{"formula": "Cu2 Sc3(1 1 0)", "sg": "P4/mmm", "case": "9.1 Å thick film", "xc": "r2SCAN meta-GGA", "mean NN distance [Å]": 2.677, "slab thickness between the outermost nuclei [Å]": 7.121, "minimum interatomic distance [Å]": 2.616}
{"formula": "Co2 Ni4 Pt1(0 1 0)", "sg": "Imm2", "case": "5.2 Å thick film", "xc": "DFT (PBEsol)", "mean NN distance [Å]": 2.426, "slab thickness between the outermost nuclei [Å]": 3.639, "minimum interatomic distance [Å]": 2.392}
{"formula": "C1 Ca1 Fe1", "case": "(100) film, slab thickness of about 12 Å, indexed in the ordered cell, Ca atoms nearest the surface replaced with Sr", "xc": "DFT (PBEsol)", "mean NN distance [Å]": 2.191, "thickness t measured between outermost atomic centres [Å]": 10.64, "nearest-neighbour separation between a substitutional atom and the host film [Å]": 2.914}
{"formula": "Ag1 Pd2 Sb1(1 1 0)", "sg": "Fm-3m", "case": "11.4 Å thick film", "xc": "r2SCAN meta-GGA", "mean NN distance [Å]": 2.745, "slab thickness between the outermost nuclei [Å]": 9.456, "minimum interatomic distance [Å]": 2.666}
{"formula": "TiPt3", "sg": "I4/mmm", "case": "(100) surface, 9.7 Å film", "xc": "r2SCAN meta-GGA", "mean NN distance [Å]": 2.679, "slab thickness between the outermost nuclei [Å]": 7.816, "minimum interatomic distance [Å]": 2.587}
{"formula": "Ge1 Hf1 Pt1(10-10)", "sg": "P-62m", "case": "5.8 Å thick film", "xc": "r2SCAN meta-GGA", "mean NN distance [Å]": 2.644, "slab thickness between the outermost nuclei [Å]": 4.258, "minimum interatomic distance [Å]": 2.558}
{"formula": "C2 In1 S1 Sc4(11-20)", "sg": "P-6m2", "case": "6.7 Å thick film", "xc": "r2SCAN meta-GGA", "mean NN distance [Å]": 2.305, "slab thickness between the outermost nuclei [Å]": 5.728, "minimum interatomic distance [Å]": 2.115}
{"formula": "Rh1 Sr1 Zn1(0 1 0)", "sg": "Pnma", "case": "9.0 Å thick film", "xc": "r2SCAN meta-GGA", "mean NN distance [Å]": 2.648, "slab thickness between the outermost nuclei [Å]": 7.658, "minimum interatomic distance [Å]": 2.434}
{"formula": "As1 La1 N1 Ru1(1 0 0)", "sg": "P4/nmm", "case": "8.1 Å thick film", "xc": "r2SCAN meta-GGA", "mean NN distance [Å]": 2.138, "slab thickness between the outermost nuclei [Å]": 6.388, "minimum interatomic distance [Å]": 1.909}
{"formula": "Au2 Hf1 Zn1(1 1 0)", "sg": "Fm-3m", "case": "6.9 Å thick film", "xc": "r2SCAN meta-GGA", "mean NN distance [Å]": 2.785, "slab thickness between the outermost nuclei [Å]": 4.650, "minimum interatomic distance [Å]": 2.739}
{"formula": "I1 Mg1 Sb1 Se2(1 0 0)", "sg": "C2/m", "case": "19.8 Å thick film", "xc": "HSE06 hybrid DFT", "mean NN distance [Å]": 2.673, "slab thickness between the outermost nuclei [Å]": 18.41, "minimum interatomic distance [Å]": 2.511}
{"formula": "WRh8", "case": "(110) film, about 11 Å thick ({100} on the underlying cubic axes), with Co for the outermost Rh", "xc": "DFT (PBEsol)", "mean NN distance [Å]": 2.537, "thickness t measured between outermost atomic centres [Å]": 9.066, "nearest-neighbour separation between a substitutional atom and the host film [Å]": 2.474}
{"formula": "Ag2 Al1(1 0 0)", "sg": "C2/c", "case": "14.2 Å thick film", "xc": "r2SCAN meta-GGA", "mean NN distance [Å]": 2.724, "slab thickness between the outermost nuclei [Å]": 12.88, "minimum interatomic distance [Å]": 2.670}
{"formula": "Rh5 V1(0 1 0)", "sg": "Cmmm", "case": "11.2 Å thick film", "xc": "r2SCAN meta-GGA", "mean NN distance [Å]": 2.575, "slab thickness between the outermost nuclei [Å]": 9.183, "minimum interatomic distance [Å]": 2.523}
{"formula": "Cs1 Rh1 Se2(11-20)", "sg": "R3m", "case": "7.8 Å thick film", "xc": "r2SCAN meta-GGA", "mean NN distance [Å]": 2.685, "slab thickness between the outermost nuclei [Å]": 7.427, "minimum interatomic distance [Å]": 2.364}
{"formula": "Cu1 Hf1 Pd1 Pt1(1 0 0)", "sg": "I-4m2", "case": "4.0 Å thick film", "xc": "r2SCAN meta-GGA", "mean NN distance [Å]": 2.660, "slab thickness between the outermost nuclei [Å]": 2.570, "minimum interatomic distance [Å]": 2.618}
{"formula": "Bi1 Cs1 S1 Te1(11-20)", "sg": "R3m", "case": "8.7 Å thick film", "xc": "HSE06 hybrid DFT", "mean NN distance [Å]": 2.861, "slab thickness between the outermost nuclei [Å]": 7.904, "minimum interatomic distance [Å]": 2.528}
{"formula": "Ce1 Pt1 Si1(1 0 0)", "sg": "I4_1md", "case": "10.2 Å thick film", "xc": "r2SCAN meta-GGA", "mean NN distance [Å]": 2.597, "slab thickness between the outermost nuclei [Å]": 8.354, "minimum interatomic distance [Å]": 2.359}
{"formula": "In2 Ni1 Sc2 Sn4(1 0 0)", "sg": "Cmmm", "case": "8.5 Å thick film", "xc": "r2SCAN meta-GGA", "mean NN distance [Å]": 2.781, "slab thickness between the outermost nuclei [Å]": 6.646, "minimum interatomic distance [Å]": 2.596}
{"formula": "N2 Sb1 U2(1 0 1)", "sg": "I4/mmm", "case": "7.3 Å thick film", "xc": "DFT (PBEsol)", "mean NN distance [Å]": 2.321, "slab thickness between the outermost nuclei [Å]": 5.686, "minimum interatomic distance [Å]": 2.086}
{"formula": "Pt4AuSn", "sg": "P21/m", "case": "(001) surface, 20.8 Å film", "xc": "r2SCAN meta-GGA", "mean NN distance [Å]": 2.782, "slab thickness between the outermost nuclei [Å]": 18.90, "minimum interatomic distance [Å]": 2.745}
{"formula": "Bi1 Cs2 I6 In1(10-10)", "sg": "R-3", "case": "7.7 Å thick film", "xc": "HSE06 hybrid DFT", "mean NN distance [Å]": 3.218, "slab thickness between the outermost nuclei [Å]": 8.766, "minimum interatomic distance [Å]": 2.896}
{"formula": "CaIrP", "case": "(100) film, about 8 Å thick (on the ordered crystal's own axes), with Ba for the outermost Ca", "xc": "DFT (PBEsol)", "mean NN distance [Å]": 2.483, "thickness t measured between outermost atomic centres [Å]": 7.207, "nearest-neighbour separation between a substitutional atom and the host film [Å]": 2.926}
{"formula": "Mg1 Ni1 O3(0 0 1)", "sg": "Pnma", "case": "9.7 Å thick film", "xc": "r2SCAN meta-GGA", "mean NN distance [Å]": 1.870, "slab thickness between the outermost nuclei [Å]": 8.929, "minimum interatomic distance [Å]": 1.765}
{"formula": "In2HfSiO7", "sg": "Cm", "case": "(010) surface, 13.2 Å film", "xc": "HSE06 hybrid DFT", "mean NN distance [Å]": 1.832, "slab thickness between the outermost nuclei [Å]": 12.54, "minimum interatomic distance [Å]": 1.607}
{"formula": "Br1 Ca2 N1(11-20)", "sg": "R-3m", "case": "5.5 Å thick film", "xc": "r2SCAN meta-GGA", "mean NN distance [Å]": 2.475, "slab thickness between the outermost nuclei [Å]": 4.328, "minimum interatomic distance [Å]": 2.199}
{"formula": "Hg1 Pb2 S5 Sn2(0 1 0)", "sg": "Cm", "case": "6.2 Å thick film", "xc": "HSE06 hybrid DFT", "mean NN distance [Å]": 2.524, "slab thickness between the outermost nuclei [Å]": 5.775, "minimum interatomic distance [Å]": 2.302}
{"formula": "FePdSb4", "sg": "P21/c", "case": "(001) surface, 9.6 Å film", "xc": "DFT (PBEsol)", "mean NN distance [Å]": 2.536, "slab thickness between the outermost nuclei [Å]": 7.486, "minimum interatomic distance [Å]": 2.442}
{"formula": "Ge1 Ni3 Rh4(1 0 0)", "sg": "I4/mmm", "case": "7.6 Å thick film", "xc": "DFT (PBEsol)", "mean NN distance [Å]": 2.478, "slab thickness between the outermost nuclei [Å]": 5.934, "minimum interatomic distance [Å]": 2.429}
{"formula": "As2 Ga3 P1(1 0 0)", "sg": "C2", "case": "5.9 Å thick film", "xc": "r2SCAN meta-GGA", "mean NN distance [Å]": 2.381, "slab thickness between the outermost nuclei [Å]": 4.506, "minimum interatomic distance [Å]": 2.326}
{"formula": "Ba1 Ga2 Ge2(1 0 0)", "sg": "I4/mmm", "case": "13.4 Å thick film", "xc": "r2SCAN meta-GGA", "mean NN distance [Å]": 2.729, "slab thickness between the outermost nuclei [Å]": 11.33, "minimum interatomic distance [Å]": 2.501}
{"formula": "Cu2 Ni1(0001)", "sg": "P-3m1", "case": "18.4 Å thick film", "xc": "r2SCAN meta-GGA", "mean NN distance [Å]": 2.481, "slab thickness between the outermost nuclei [Å]": 16.29, "minimum interatomic distance [Å]": 2.472}